Calculated properties

Li on C's site in 3C-SiC in F-43m was studied in DD-RSH-CAM, where its d_NN(Li–C) at q = 0 equals 1.93 Å, its off-center distance of the Li dopant, charge state 0 equals 1.65 Å, its d_NN(Li–C) at q = -1 equals 2.01 Å and its off-center distance of the Li dopant, charge state -1 equals 1.48 Å.

La in place of Zr at the 180° domain wall on (100) in polar orthorhombic (Pca21) ZrO2 (with the tetragonal pattern kept and the polar layers in register, charge -1, defect at (0, 0, 0) of the non-polar parent's cell, one defect per 51 Å² of wall) was studied in HSE06 on r²SCAN+rVV10 geometries (remark: not checked against measurements; the wall slides freely from some places; the fixed cell favours places midway through a step; uncorrected for its images' field, which can attract the wall), where its E_bind (defect–wall, positive when attractive) equals 0.155 eV.

An ordered monolayer of the thiol C12H23F3S (R-SH → RS* + H*, R = 12,12,12-trifluorododecyl, H* on a surface anion) on bare monoclinic HfO2(001) substrate (2.53 molecules/nm², 2 per cell) was studied in optB88-vdW on rev-vdW-DF2 geometries (remark: not checked against measurements; includes a rearrangement of the surface), where its grafting energy per molecule from the vapour onto the ungrafted surface (favourable when negative) equals -2.92 eV.

A self-supporting film (orientation (111), thickness 4.95 nm) of copper in Fm-3m (number of atomic layers N = 24) was studied in RPBE on rescaled r²SCAN geometries (remark: not checked against measurements), where its energy ΔE above the bulk crystalline phase (T = 0 K) equals 0.033 eV/atom and its (E − E_bulk)/A at 0 K (A the nominal surface area) equals 1.09 J/m².

the insertion channel of the gas-phase SiH2 + NbI5 reaction leading to Nb(SiH2I)I4 was studied in ωB97X-D3(BJ) (remark: the bond is only partly broken in the product), where its reaction entropy ΔS_r (298 K, 1 bar) equals -165.7 J/(mol K) and its ΔZPE of reaction equals 17.5 kJ/mol.

Pb on Si's site at the Frank partial of interstitial type in Si in Fd-3m (Burgers vector 1/3⟨111⟩, line along ⟨110⟩, fault plane (111), core structure: 5/7 ring, with every atom fourfold, one defect per 15.4 Å of line) was studied in r²SCAN, where its d_NN(Pb), bulk, q = 0 equals 2.58 Å, its Löwdin charge of Pb in the bulk, charge state 0 equals 0.08 e and its defect-induced volume change upon relaxation in the bulk, charge 0 equals 14.3 Å³.

Within r²SCAN on HSE06 geometries, Cu on Zn's site next to F on O's site in wurtzite ZnO in P63mc (charge +1, spin 1/2, about Cs symmetry, nucleus: O with 1 Cu at 1.87 Å and 3 Zn at 1.97 to 2.01 Å, 1.87 Å from the atom with the most spin, mean of 2 alike) is found to have an electric quadrupole interaction constant eQV_zz/h of O-17 of -1.38 MHz and a spin density integrated over the atom's Voronoi cell of 0.084 electrons.

the gas-phase reaction Al(CH3CH(CH2)CH3)I2 → AlHI2 + CH3C(CH2)CH3 was studied in CCSD(T)//PBE0-D3(BJ) (remark: the same calculation in ωB97M-V missed its lab check on main-group barriers), where its single-step activation enthalpy at 298 K equals 114.3 kJ/mol.

normal In-O bond near the interface of a-Al2O3 on a-InGaZnO4 (2.0 Å into the amorphous InGaZnO4 from interface 1, total charge 0, reaction: In-O + NH3 → In-NH2 + H-O) was studied in HISS (remark: one path at one site in one model; the bonds that change differ from those named; an end point may not be fully relaxed; the path dips below its end; not checked against measurements), where its E_FS − E_IS equals 0.41 eV.

Within PBEsol ΔSCF on r²SCAN geometries, Sb on Sn's site next to a vacancy of Sn in rutile SnO2 in P42/mnm (charge -3, atom: Sb with 6 O at 1.89 to 2.07 Å, part of the defect) (remark: such values missed their lab check, which had only other elements) is found to have a Sb 3d core-level shift with respect to Sb_Sn in the +1 charge state of -1.82 eV.

A C atom (in C14H17Ru; bonded to 3 C and Ru; one of 2 alike) of the adsorbed product of the step Ru(EtCp)2 → C14H17Ru* + H* (Ru(EtCp)2 dissociates at a C-H bond of an ethyl's CH3) on 0.25 ML O(hcp)/Ru(0001)-(2×2) (adsorbed at an areal density of 0.99/nm²) was studied in RPBE ΔSCF on r²SCAN+rVV10 geometries (remark: not checked against measurements; the product may have lower forms; the hole is probably overscreened in this small cell), where its core-level C 1s binding-energy shift (relative to C bonded to 3 C and Ru in gaseous Ru(EtCp)2, after adding the adsorbate-free surface's work function) equals -0.07 eV.

the gas-phase Cl-loss channel [WHCl4]⁺ → [WHCl3]⁺ + Cl was studied in ωB97M-V//ωB97X-D3(BJ) (remark: not checked against measurements), where its dissociation energy at 0 K equals 2.81 eV.

an antiparallel bilayer of SnSe2 on ZrSe2 midway between AbC AcB and AbC BaC stacking (atomic planes listed from the bottom, A/B/C for anions, layers strained to share one in-plane unit cell) was studied in LDA (remark: not checked against measurements), where its total energy minus that of the AbC AcB-stacked structure equals 27.27 meV per unit cell, its d_int (distance between the layers' facing atomic planes) equals 2.975 Å and its Δφ (electrostatic potential in vacuum, above minus below) equals 48.8 mV.

Within HSE06 ΔSCF on r²SCAN+rVV10 geometries, a surface Si atom (bonded to 3 O, and to F of the adsorbate; 3.6 Å below the adsorbate-free surface's top heavy atom) beside reacted WF6 (split into F5W (on O) and F (on Si)) on OH-terminated amorphous SiO2 (4.1 OH nm⁻²) (adsorbed at an areal density of 0.69/nm²) (remark: its lab check passed, but had no case like this; one small patch, and a learned potential made the glass; the surface is metastable, as it has a lower form; other products may be lower) is found to have a Si 2p3/2 BE (vs. E_vac of the adsorbate-free surface, one-point calibration to experiment) of 109.27 eV and a Si 2p3/2 CLS relative to the substrate component of 0.36 eV.

the gas-phase reaction Zn(NMe2)(OH) → Zn(NMe2) + OH was studied in ωB97M-V//PBE0-D3(BJ) (remark: not checked against measurements), where its bond dissociation enthalpy, ΔH_298 equals 418.6 kJ/mol, its reaction free energy at 298 K and 1 bar equals 375 kJ/mol, its reaction free energy at 500 K and 1 bar equals 344 kJ/mol and its reaction free energy at 700 K and 1 bar equals 313 kJ/mol.

fluorine incorporated in place of oxygen in a low-density amorphous InGaZnO4 network (mass density 4.75 g/cm³) (E_F at CBM, vs. ½F2 and ½O2, original O-site coordination: 1 Ga (1.80 Å) + 2 Zn (1.91, 2.10 Å)) was studied in r²SCAN (remark: a learned potential made the glass; not checked against measurements; one site in one model), where its defect formation energy E^f[X^q] for q = +1 equals -0.85 eV.

Within GGA-PBEsol, KCu4S3 in P4/mmm (relaxed using the r2SCAN functional) is found to have a Sharvin conductance per unit area through the (001) plane of 0.101 ×10¹⁵ S/m², a Sharvin conductance per unit area through the (100) plane of 0.315 ×10¹⁵ S/m², a Sharvin conductance per unit area through the (110) plane of 0.292 ×10¹⁵ S/m², a Sharvin conductance per unit area through the (101) plane of 0.299 ×10¹⁵ S/m² and a Sharvin conductance per unit area through the (111) plane of 0.284 ×10¹⁵ S/m².

gaseous RhF6⁺ (singlet, in loosely held pieces, cation of: rhodium hexafluoride) was studied in ωB97X-D3(BJ), where its zero-point energy correction equals 0.357 eV, its minimum harmonic frequency ω_min equals 42 1/cm and its highest harmonic vibrational frequency equals 1081 1/cm.

An In atom (bonded to 6 O at 2.10 to 2.55 Å) in non-crystalline In–Ga–Zn oxide with [In]:[Ga]:[Zn] = 5:1:6 (defect-free, melt-quenched sample 1) was studied in HSE06 on r²SCAN geometries (remark: such values missed their lab check, which had only other elements; a learned potential made the glass), where its ¹¹⁵In nuclear quadrupole coupling constant (C_Q) equals -249 MHz.

the gas-phase reaction WO2Cl → WO2 + Cl was studied in a collision-limit estimate on PBE0-D3(BJ) with Lindemann falloff (remark: not checked against measurements), where its log10 of the upper-bound rate coefficient in s⁻¹ (300 °C, 100 Pa N2 buffer gas) equals -29.6.

Within ωB97M-V/SMD//B3LYP-D4, the aqueous cleavage of the Si-C bond of Si(OH)2F-CH3 (a cluster model of a low-k organosilicate) by HF2⁻ (3 further explicit waters, etchant at 1 mol/L, direct path with no adduct) (remark: this method missed its lab check) is found to have a ΔE_elec of the reactant complex vs. separated reactants of -54.0 kJ/mol, an electronic energy of the transition state relative to the separated reactants (Si-F forms, Si-C breaks and H transfer) of 79.8 kJ/mol and an E_elec(PC) rel. to isolated reactants of -165.2 kJ/mol.

Within rev-vdW-DF2 on r²SCAN+rVV10 geometries, one Ni atom on free-standing pristine monolayer 1T-PtS2 (remark: not checked against measurements; may not be converged) is found to have a ΔE‡ for passage through the sheet, relative to the landing site of 2.39 eV.

the aqueous SiF3-OSiH3 + H2F3⁻ reaction (Si–O cleavage, SiO2 cluster model) (extra explicit waters: 3, etchant: 1 M, mechanism: associative) was studied in ωB97M-V/SMD//B3LYP-D4 (remark: this method missed its lab check), where its electronic energy of the third intermediate (an adduct) with respect to the isolated reactants equals -116.9 kJ/mol, its electronic energy of the fourth transition state (Si–O bond breaking) with respect to the isolated reactants equals -87.3 kJ/mol and its E_elec(PC) rel. to isolated reactants equals -112.6 kJ/mol.

Within RPBE, interstitial B diffusion in B1 tantalum carbide (path: the lowest for long-range travel) (remark: not checked against measurements) is found to have an E_mig of 1.28 eV.

An S atom (in FS; bonded to F, and to Si and Co of the surface) of reacted SF4 (split into FS (on Co and Si) and 3 × F (on Si)) on uncovered (111) face of CoSi2 with a terminal silicon–cobalt–silicon trilayer (adsorbed at an areal density of 0.91/nm²) was studied in r²SCAN ΔSCF on r²SCAN+rVV10 geometries (remark: not checked against measurements; other products may be lower), where its S 2p3/2 binding energy shift relative to S bonded to 4 F in gas-phase SF4, with the work function of the adsorbate-free surface added equals -8.97 eV, its sulfur 2p3/2 chemical shift (initial-state part, relative to sulfur bonded to 4 F in SF4 vapour, after adding the work function of the surface without adsorbates) equals -4.32 eV and its screening contribution ΔE_scr to the S 2p3/2 XPS shift from S with 4 F nearest neighbours in SF4 vapour, after adding the surface's pre-adsorption work function equals -4.65 eV.

La,Ta-codoped polar orthorhombic ZrO2 (Pca2₁) with 3.12% La and 3.12% Ta on the cation sites (fully relaxed (zero stress), one Zr30LaTaO64 SQS realization, single ferroelectric domain, Voigt axes 1 ∥ long lattice vector and 3 ∥ P counted from fluorite) was studied in GGA-PBEsol (remark: not checked against measurements), where its stiffness tensor element c11 equals 346 GPa, its stiffness tensor element c22 equals 369 GPa, its stiffness tensor element c33 equals 351 GPa, its stiffness tensor element c23 equals 126 GPa, its stiffness tensor element c13 equals 108 GPa and its stiffness tensor element c12 equals 140 GPa.

a coherent rutile TiO2/SnO2 multilayer with periodic (100) stacking (1 and 3 cation planes in turn, stress-free, space group P2, the ideal rutile cell's axes, single domain at 0 K and fixed strain) was studied in LDA (remark: the same calculation in r2SCAN+rVV10 missed its lab check; undoped rutile TiO2 comes out much too soft), where its average total (electronic + ionic) dielectric constant equals 18.0, its static permittivity ε_⊥ perpendicular to the layers equals 15.6, its static relative permittivity along the a axis equals 15.6, its b-axis static dielectric constant equals 17.4 and its total (ionic + electronic) dielectric constant in the c direction equals 21.0.

ZrO2:Al (Pca2₁, Al on 12.5% of cation sites, 3.12% of O sites vacant for charge balance), dopants filling adjacent (010) cation planes in turn (at zero stress, Zr28Al4O62 supercell without domain walls, tensor axes: 1 long axis, 3 along P (P = 0 in fluorite)) was studied in r²SCAN+rVV10 (remark: not checked against measurements; the polar phase is strongly distorted), where its piezoelectric stress constant e33 equals -0.72 C m⁻², its piezoelectric stress constant e31 equals 1.02 C m⁻², its piezoelectric stress constant e32 equals -0.87 C m⁻², its piezoelectric stress constant e15 equals -0.02 C m⁻² and its piezoelectric stress constant e24 equals 1.15 C m⁻².

Within rev-vdW-DF2, TaBr3* → TaBr2* + Br* on the Al-terminated Al3Ta(110) surface (remark: this method puts whole depositions too far uphill) is found to have a reaction energy at infinite separation of the adsorbed species of -0.07 eV.

Within LAK on r²SCAN geometries, an O atom (bonded to 2 In and 2 Ga; to 2 In and 1 Ga without the defect; 2.19 Å from the defect) at an O vacancy holding two H (charge +2; as one H on metal and a hydroxyl; the missing O was bonded to 2 Ga and 1 Zn; nearest metals Ga at 1.8 Å, Ga at 1.9 Å, Zn at 2.1 Å, Ga at 2.5 Å and Ga at 3.7 Å) in amorphous In-Ga-Zn oxide (In:Ga:Zn = 2:1:1) (remark: such values missed their lab check; a learned potential made the glass) is found to have an electric quadrupole coupling constant C_Q of the O-17 nucleus of 2.83 MHz.

the gas-phase reaction MeCpH → cyclo[C(CH2)CH2CHCHCH] + H (MeCpH: 1-methylcyclopentadiene) was studied in ωB97M-V//PBE0-D3(BJ) (remark: not checked against measurements), where its molar reaction enthalpy at 298 K equals 342.2 kJ/mol.

Within r²SCAN, Sn at the Σ5 (001) twist grain boundary in bcc Mo (one solute atom per 0.99 nm²) (remark: not checked against measurements) is found to have a free-surface segregation energy, ΔE_seg^FS, relative to substitutional solute in bulk Mo, for the lowest-energy site on either fracture surface (negative = segregation favored) of -2.73 eV.